Computed values

Q: What does HSE06 on r2SCAN+rVV10 geometries give for an α-PbO2-type TiO2 supercell (8 formula units) containing 7 Ge on the Ti sublattice (one quasi-random realization, no residual stress) (remark: the same calculation in r2SCAN+rVV10 missed its lab check; these methods wrongly put other TiO2 phases below rutile; the α-PbO2-type cell's phonons weren't tested)?
A: The ΔE vs. rutile is 84.4 meV per formula unit.

Q: What does r2SCAN+rVV10 give for anatase TiO2 co-doped with 1 In substituting for Ti and 1 interstitial H per 8 formula units (lowest-energy configuration found, zero stress) (remark: this method missed its lab check; these methods wrongly put other TiO2 phases below rutile)?
A: The ΔE vs. rutile is 46.7 meV per formula unit.

Q: What does r2SCAN+rVV10 give for TiO2:Be,W (α-PbO2 type, 1 Be_Ti + 1 W_Ti per 8 f.u.) (lowest-energy configuration found, zero stress) (remark: this method missed its lab check; the rutile cell is partly reconstructed; the α-PbO2-type cell is partly reconstructed; these methods wrongly put other TiO2 phases below rutile; the α-PbO2-type cell's phonons weren't tested)?
A: The ΔE vs. rutile is -23.9 meV per formula unit.

Task: estimate the GGA-PBEsol result for anatase TiO2 with 2 O replaced by N and 1 O vacancy per 8 f.u. (lowest-energy configuration found, zero stress) (remark: the same calculation in r2SCAN+rVV10 missed its lab check; these methods wrongly put other TiO2 phases below rutile).
Answer: ΔE vs. rutile -120.6 meV per formula unit